{"compound": "BiAlPAs", "space_group": "Cm, #8", "method": "r2SCAN meta-GGA", "heat of formation [eV/atom]": -0.16}
{"compound": "ordered Hf0.25Zr0.75O2", "space_group": "C222, #21", "method": "GGA-PBEsol", "heat of formation [eV/atom]": -3.55}
{"compound": "WV2Ge2Si4", "space_group": "C2/m, #12", "method": "r2SCAN meta-GGA", "heat of formation [eV/atom]": -0.22}
{"compound": "Y4RuNi3", "space_group": "I4/mmm", "method": "r2SCAN meta-GGA", "heat of formation [eV/atom]": -0.34}
{"compound": "Sn2GeMgSe4", "space_group": "Pm, #6", "method": "HSE06 hybrid DFT", "remark": "doubtful: it includes the strain energy of another functional's geometry", "heat of formation [eV/atom]": -0.56}
{"compound": "Re3S5Se", "space_group": "P3m1, #156", "method": "PET-OMat-S (machine-learned potential)", "remark": "doubtful: it includes the strain energy of another functional's geometry", "heat of formation [eV/atom]": -0.23}
{"compound": "CdPb3Se4", "space_group": "I-42m, #121", "method": "GGA-PBEsol", "heat of formation [eV/atom]": -0.32}
{"compound": "TiFeNiAl", "space_group": "F-43m", "method": "PET-OMat-S (machine-learned potential)", "heat of formation [eV/atom]": -0.52}
{"compound": "LuScNb2Si2", "space_group": "Ima2, #46", "method": "SevenNet-0 (machine-learned potential)", "remark": "doubtful: it relaxed to a cell whose proportions differ from the given one's by over 8%", "heat of formation [eV/atom]": -0.64}
{"compound": "MgGeIn2O5", "space_group": "P3m1", "method": "RPA@r²SCAN", "heat of formation [eV/atom]": -1.65}
{"compound": "paraelectric lithium metaniobate", "space_group": "R-3c, #167", "method": "r2SCAN meta-GGA", "heat of formation [eV/atom]": -2.77, "experiment": "LiNbO3 (hexagonal, R3c): formation enthalpy = -1365.2 kJ/mol, or -2.8299 eV/atom (298 K)"}
{"compound": "Sr4InSi3", "space_group": "Pmm2", "method": "MACE-MPA-0 (machine-learned potential)", "heat of formation [eV/atom]": -0.43}
{"compound": "Ta2CrRu", "space_group": "P4/mmm", "method": "r2SCAN meta-GGA", "heat of formation [eV/atom]": -0.29}
{"compound": "Pb2SnS3", "space_group": "Immm", "system": "started as Immm", "method": "GGA-PBEsol", "heat of formation [eV/atom]": -0.53}
{"compound": "IrNi6Au", "space_group": "P4/mmm, #123", "method": "SOGGA", "remark": "doubtful: it includes the strain energy of another functional's geometry", "heat of formation [eV/atom]": 0.04}
{"compound": "AlBNAs", "space_group": "P3m1, #156", "method": "r2SCAN meta-GGA", "remark": "doubtful: it includes the strain energy of another functional's geometry", "heat of formation [eV/atom]": -0.19}
{"compound": "Ni2RhAl5", "space_group": "P2", "method": "r2SCAN meta-GGA", "heat of formation [eV/atom]": -0.51}
{"compound": "Li2MgSnTe4", "space_group": "I-4, #82", "method": "WC", "heat of formation [eV/atom]": -0.60}
{"compound": "TaNbNi", "space_group": "Fmmm, #69", "method": "r2SCAN meta-GGA", "heat of formation [eV/atom]": -0.21}
{"compound": "LiCu7O4", "space_group": "C2/m", "method": "r2SCAN meta-GGA", "heat of formation [eV/atom]": -0.69}
{"compound": "Hg3Zn4Te7", "space_group": "R3m", "system": "R3m order with 43% unlike pairs", "method": "GGA-PBEsol", "heat of formation [eV/atom]": -0.27}
{"compound": "Ta2WNbSe8", "space_group": "P-6m2, #187", "method": "r²SCAN+D3(BJ)", "heat of formation [eV/atom]": -0.85}
{"compound": "PbTiP2O8", "space_group": "C2/m, #12", "method": "GGA-PBEsol", "heat of formation [eV/atom]": -2.42}
{"compound": "Ta2Ti2WRu3", "space_group": "P4mm, #99", "method": "r2SCAN meta-GGA", "heat of formation [eV/atom]": -0.50}